Formula  Space group  System  Functional  Remark  Result
Hf₂MoSe₂Te₄  P3m1, No. 156  -  r2SCAN+rVV10  -  density of states within about 0.2 eV of the Fermi level 0.274 states/eV per atom
Cs₂RbAgF₆  Fm3̄m, No. 225  -  DFT (PBEsol)  doubtful: the average over energy may be far from the value at the Fermi level itself, and can even change the other way  density of states within about 0.2 eV of the Fermi level 0.970 states/eV per atom
Nb3Ag  P4/nmm  -  DFT (PBEsol)  -  density of states within about 0.2 eV of the Fermi level 0.816 states/eV per atom; shear modulus (Hill average) 37.77 GPa; Young's modulus (Hill average) 105.5 GPa; elastic constant C11 249.9 GPa; elastic constant C12 135.4 GPa; elastic constant C13 130.8 GPa
Mn₂CoGe  P4/mmm, No. 123  +1.5% (001) biaxial strain  rVV10  -  density of states within about 0.2 eV of the Fermi level 0.805 states/eV per atom; mean Fermi velocity 2.111 10⁵ m/s; spin polarisation near the Fermi level -30.36 %; largest spin moment on one atom 2.264 μB; magnetocrystalline anisotropy (positive for an easy axis) 0.067 meV/atom; magnetocrystalline anisotropy per volume (positive for an easy axis) 0.864 MJ/m³
Mg₃LaZr₂  P4/mmm, No. 123  -  r2SCAN+rVV10  -  density of states within about 0.2 eV of the Fermi level 1.034 states/eV per atom
La₄Ag₂PbGa  R3̄m, No. 166  +2.4% uniaxial deformation along [112̄0]  DFT (r2SCAN)  -  density of states within about 0.2 eV of the Fermi level 0.964 states/eV per atom; energy relative to the unstrained cell 1.821 meV/atom; uniaxial stress, positive in tension 0.918 GPa
HfPt₃  Pm3̄m, No. 221  using the CrPt₃ cell parameters  MN15-L  -  density of states within about 0.2 eV of the Fermi level 0.066 states/eV per atom
TaWMo₃  Cm, No. 8  -  DFT (PBEsol)  -  density of states within about 0.2 eV of the Fermi level 0.469 states/eV per atom
YZr2Rh4Zn  R-3m  -  DFT-LDA  -  density of states within about 0.2 eV of the Fermi level 0.726 states/eV per atom
Hf₄C₃O  R3̄m, No. 166  -  DFT-LDA  -  density of states within about 0.2 eV of the Fermi level 0.285 states/eV per atom
hafnium ditelluride  P6₃mc, No. 186  +0.8% (0001) biaxial strain  mBEEF  -  density of states within about 0.2 eV of the Fermi level 0.181 states/eV per atom
Pt₄Ni₅  I4/mmm, No. 139  +0.8% (001) biaxial strain  BEEF-vdW  -  density of states within about 0.2 eV of the Fermi level 1.561 states/eV per atom; spin polarisation near the Fermi level -58.11 %; largest spin moment on one atom 0.768 μB
Mn₆ZnSnN₂  P4/mmm, No. 123  using the Mn₆ZnGeN₂ cell parameters  DFT (PBEsol)  -  density of states within about 0.2 eV of the Fermi level 0.741 states/eV per atom; spin polarisation near the Fermi level -23.70 %; largest spin moment on one atom 1.010 μB; magnetocrystalline anisotropy (positive for an easy axis) -0.011 meV/atom; magnetocrystalline anisotropy per volume (positive for an easy axis) -0.178 MJ/m³; orbital moment of the most magnetic element 0.019 μB
AuAgIn2  P3m1  at 4 GPa  DFT (r2SCAN)  -  density of states within about 0.2 eV of the Fermi level 0.315 states/eV per atom
Sr₂Ga₂Bi  Cmmm, No. 65  +1% (001) biaxial strain  DFT (r2SCAN)  -  density of states within about 0.2 eV of the Fermi level 0.508 states/eV per atom; energy relative to the unstrained cell 1.459 meV/atom; mean in-plane stress, positive in tension 0.799 GPa
Nb2Ti3Cu4  P-3m1  -  DFT (r2SCAN)  -  density of states within about 0.2 eV of the Fermi level 1.298 states/eV per atom; shear modulus (Hill average) 15.32 GPa; Young's modulus (Hill average) 44.48 GPa; elastic constant C11 194.9 GPa; elastic constant C12 144.8 GPa; elastic constant C13 120.9 GPa
K₂TaAlO₆  Fm3̄m, No. 225  -4.5% uniaxial deformation along [001]  DFT (PBEsol)  -  density of states within about 0.2 eV of the Fermi level 0.612 states/eV per atom; energy relative to the unstrained cell 23.27 meV/atom; uniaxial stress, positive in tension -15.08 GPa
In2N  P63mc  -  OFR2  -  density of states within about 0.2 eV of the Fermi level 0.248 states/eV per atom
WPtNi₂Al₄  R3m, No. 160  +2.25% [112̄0] uniaxial strain, lateral dimensions fixed  DFT-LDA  -  density of states within about 0.2 eV of the Fermi level 0.573 states/eV per atom
UCoGa₅  P4/mmm, No. 123  +3% uniaxial deformation along [001]  r2SCAN+SOC  -  density of states within about 0.2 eV of the Fermi level 0.713 states/eV per atom; energy relative to the unstrained cell 8.095 meV/atom; uniaxial stress, positive in tension 5.008 GPa
VCrP₈  C2, No. 5  using the TiCrP₈ cell parameters  DFT-LDA  -  density of states within about 0.2 eV of the Fermi level 0.369 states/eV per atom; spin polarisation near the Fermi level -11.94 %; largest spin moment on one atom 0.406 μB
SrNiRuGe₂  I4̄m2, No. 119  -  DFT (r2SCAN)  -  density of states within about 0.2 eV of the Fermi level 0.327 states/eV per atom
tungsten  -  -  vdW-DF2  -  density of states within about 0.2 eV of the Fermi level 0.494 states/eV per atom; mean Fermi velocity 7.605 10⁵ m/s; energy relative to the Pm-3n structure -90.06 meV/atom
Ti₃S  P6₃22, No. 182  -  DFT (r2SCAN)  doubtful: the average over energy may be far from the value at the Fermi level itself, and can even change the other way  density of states within about 0.2 eV of the Fermi level 0.674 states/eV per atom